Simulation summary

Co2FeAl (Cmmm) by EAM (force field) -> energy relative to the Cmcm structure -1.37 meV/atom
alpha-GeS by r²SCAN+rVV10 (remark: doubtful: it includes the strain energy of another functional's geometry) -> energy relative to the Cmcm structure -60.00 meV/atom